Computed values

At the HSE06 ΔSCF on r²SCAN geometries level, a Zn atom (neighbours O at 1.94, 2.01 and 2.13 Å; H at 1.66 Å; nearest metal In at 3.02 Å; 1.48 Å from the defect) at an O vacancy holding one H (charge -1; as H on metal; the missing O was bonded to 1 In, 1 Ga and 1 Zn; nearest metals Zn at 1.5 Å, Ga at 2.0 Å, In at 2.8 Å, In at 3.2 Å and Ga at 3.3 Å) in amorphous InGaZnO4 (cooled at 270 K/ps) (remark: not checked against measurements; a learned potential made the glass; it may ionize in a larger cell; metals trap two of the electrons, and in HSE06 such forms are almost never as stable as charge +1; without the cell's charged background, about 0.2 eV higher per unit of positive charge) shows a Zn 2p core-level shift (CLS) from the mean Zn binding energy in the pristine film of 0.15 eV.